DFT results

[r2SCAN+rVV10] Ca-doped monoclinic Hf0.5Zr0.5O2 (P21/c) with Ca on 3.12% of cation sites and charge-compensating vacancies on 1.56% of O sites, epitaxial constraint: polar phase (111), biaxial strain -1%, orientation of lowest energy for this phase, 1 SQS, Zr16Hf15CaO63 (remark: the monoclinic phase is strongly distorted): effective number of nearest neighbors of Ca = 5.8, d_mean(Ca), bond length = 2.281 angstrom, effective number of nearest neighbors of Hf = 6.3, d_mean(Hf), bond length = 2.110 angstrom, effective number of nearest neighbors of Zr = 6.3, d_mean(Zr), bond length = 2.129 angstrom
[RPBE] rock-salt TiN (Fm-3m), Nb migration by the vacancy mechanism, path: the lowest for long-range travel, on Ti's site, paired with a vacancy of Ti (remark: not checked against measurements): lowest principal value of the migration dipole tensor, P_saddle − ⟨P_ground⟩ with the ground state averaged over its orientations (positive when it dilates the lattice) = 1.9 eV, intermediate principal value of the saddle-point elastic dipole tensor relative to the orientation-averaged ground state (positive = expansive) = 5.1 eV, max. principal value of the migration dipole tensor, transition state minus orientational average of the ground state (> 0 for expansion) = 28.1 eV
[transition-state theory with Eckart tunneling on r2SCAN-D4//ωB97X-D3(BJ)] the gas-phase protolysis Ru(C2H5)Cp(CO)2 + HI → RuCpI(CO)2 + C2H6 (remark: the same calculation in ωB97M-V missed its lab check on rates): base-10 logarithm of the limiting high-pressure rate constant k∞ in cm³ molecule⁻¹ s⁻¹ at 100 °C = -21.3, base-10 logarithm of the limiting high-pressure rate constant k∞ in cm³ molecule⁻¹ s⁻¹ at 200 °C = -19.8, base-10 logarithm of the limiting high-pressure rate constant k∞ in cm³ molecule⁻¹ s⁻¹ at 300 °C = -18.8, base-10 logarithm of the limiting high-pressure rate constant k∞ in cm³ molecule⁻¹ s⁻¹ at 400 °C = -18.0
[r²SCAN] amorphous indium gallium zinc oxide with an atomic ratio of In:Ga:Zn = 1:1:2, O atom (bonded to 1 In and 3 Zn; 3.09 Å from the defect) at an O vacancy holding two H (charge +2; as one H on metal and a hydroxyl; the missing O was bonded to 1 In and 3 Zn; nearest metals Zn at 2.0 Å, Zn at 2.0 Å, In at 2.1 Å, Zn at 2.4 Å and Zn at 3.6 Å) (remark: such values missed their lab check; a learned potential made the glass): ¹⁷O C_Q = 1.63 MHz, electric-field-gradient (EFG) asymmetry η = 0.53